Calculated properties

* YGaAl2N4 (Pmm2), +3.6% uniaxial strain along [010], other dimensions held: r2SCAN static dielectric constant 11.2
* MgSe (F-43m), on the lattice of MgPo: r2SCAN static dielectric constant 12.2
* trigonal Ba3HfZrTiO9 (P3m1): PBEsol (remark: doubtful: two programs disagree under PBEsol) static dielectric constant 80.9
* hexagonal SrMgOTe (P6_3mc): r²SCAN+D3(BJ)-ATM static dielectric constant 9.3
* tetragonal CdS (P4_2/mnm), -3.6% uniaxial strain along [110], other dimensions held: r²SCAN+D4 static dielectric constant 8.2 [lab value: unstrained CdS (P63mc): static permittivity 8.9 (300 K)]
* monoclinic SrNbF7 (P2_1/m): PBEsol static dielectric constant 10.1
* K2SiH6 (P-3m1): r²SCAN+D3(BJ) static dielectric constant 6.3
* Ag4SrPbO4 (C2): PBEsol static dielectric constant 12.1
* cubic VCoGe (F-43m): PBEsol (remark: doubtful) static dielectric constant 43.6
* Mg4Se3Te (Cm), -0.5% uniaxial strain along [010]: PBEsol static dielectric constant 7.6
* zinc-blende ZnS (F-43m), +4.5% shear strain between [110] and [001]: r²SCAN+D3(BJ)-ATM static dielectric constant 8.4 [lab value: unstrained ZnS (cubic, F-43m): static permittivity 8 (298 K)]
* orthorhombic CsInBr3 (Imm2), -1.5% biaxial strain in the (001) plane: PBEsol static dielectric constant 5.5
* orthorhombic LaBiAl2O6 (Imm2): r2SCAN static dielectric constant 53.9
* BiGaF6 (R-3): r2SCAN static dielectric constant 9.8
* RbK3Na4S4 (I4mm), +3.6% shear strain between [100] and [001]: r2SCAN static dielectric constant 8.0
* monoclinic BaSnS2 (Pm): PBEsol (remark: doubtful) static dielectric constant 21.9
* tetragonal LuZrTaO6 (P4_2nm): PBEsol static dielectric constant 33.6
* Zn2GeSe4 (I-42m): PBEsol static dielectric constant 10.7
* cubic PtN2 (Pa-3), -1.5% uniaxial strain along [001]: PBEsol static dielectric constant 18.9
* tetragonal CsNaZnS2 (I-4m2): LDA+U static dielectric constant 12.2
* CuAlCl4 (I-4): r2SCAN static dielectric constant 4.3
* monoclinic CdHgC4N4Se2S2 (C2): PBEsol static dielectric constant 5.7
* BaCaCdSe3 (Cmcm): r2SCAN static dielectric constant 13.5
* rhombohedral KNbO3 (R3m): r²SCAN+D3(BJ) static dielectric constant 38.5 [lab value: KNbO3 (Amm2): static permittivity 700 (293 K, approximate value)]
* NaCuC2 (P4/mmm), +1% uniaxial strain along [100]: PBEsol (remark: doubtful) static dielectric constant 7.0
* triclinic Sn3GeS8 (P1): r2SCAN static dielectric constant 8.7
* rhombohedral Y6WO12 (R-3): r2SCAN static dielectric constant 22.4
* tetragonal NaPtPS4 (I4/mcm): PBEsol static dielectric constant 8.1
* rhombohedral SnHfO3 (R3m): PBEsol static dielectric constant 24.7
* monoclinic MgZnHgO3 (P2/m), -2% uniaxial strain along [001]: r2SCAN static dielectric constant 13.5
* cubic BeS (F-43m), on the lattice of BeSe: PBEsol static dielectric constant 8.6
* BaAg2SiS3Se (P1): PBEsol (remark: doubtful) static dielectric constant 13.0